At the r2SCAN on HSE06 geometries level, Hf_Ge in hexagonal GeO2 (charge +1, spin 1/2, about C1 symmetry, nucleus: Ge with 4 O at 1.71 to 1.85 Å, 1.85 Å from the atom with the most spin) (remark: the isotropic part lacks core polarization) shows an isotropic hyperfine coupling A_iso of the ⁷³Ge nucleus of 10.7 MHz and a ⁷³Ge anisotropic hf coupling A_aniso (A∥ = A_iso + 2A_aniso) of 0.36 MHz.

At the hybrid DFT (HSE06) level, Hg_Si in zinc-blende SiGe (an ordered alloy, charge -1, spin 1/2, about Cs symmetry, nucleus: Ge with 4 Si at 2.39 to 2.40 Å, 3.82 Å from the atom with the most spin) (remark: sensitive to the k-mesh; the isotropic part lacks core polarization) shows an isotropic hyperfine coupling A_iso of the ⁷³Ge nucleus of -7.19 MHz and a ⁷³Ge anisotropic hf coupling A_aniso (A∥ = A_iso + 2A_aniso) of -1.92 MHz.

At the r2SCAN on HSE06 geometries level, interstitial Ti in diamond-cubic Ge (space group Fd-3m) (at the measured lattice, charge +2, spin 1, about C3v symmetry, nucleus: Ge with 4 Ge at 2.45 to 2.57 Å and 1 Ti at 2.83 Å, 2.83 Å from the atom with the most spin, mean of 3 alike) (remark: a mean over unlike nuclei or directions; the isotropic part lacks core polarization) shows an isotropic hyperfine coupling A_iso of the ⁷³Ge nucleus of 0.84 MHz and a ⁷³Ge anisotropic hf coupling A_aniso (A∥ = A_iso + 2A_aniso) of -0.75 MHz.

At the r2SCAN on HSE06 geometries level, Ge on La's site in hexagonal La2O3 (space group P-3m1) (charge -2, spin 1/2, about C1 symmetry, nucleus: Ge with 2 O at 1.94 to 1.98 Å and 1 La at 3.25 Å, part of the defect and with the most spin) (remark: this charge is never the stable one; the isotropic part lacks core polarization) shows an isotropic hyperfine coupling A_iso of the ⁷³Ge nucleus of 38.0 MHz and a ⁷³Ge anisotropic hf coupling A_aniso (A∥ = A_iso + 2A_aniso) of -26.5 MHz.

At the DD-PBE0 on HSE06 geometries level, Ge on Al's site next to interstitial N in wurtzite AlN (space group P63mc) (charge -1, spin 1/2, about Cs symmetry, nucleus: Ge with 4 N at 1.79 to 2.03 Å, part of the defect and with the most spin) (remark: this charge is never the stable one; the isotropic part lacks core polarization) shows an isotropic hyperfine coupling A_iso of the ⁷³Ge nucleus of -400 MHz and a ⁷³Ge anisotropic hf coupling A_aniso (A∥ = A_iso + 2A_aniso) of -13.9 MHz.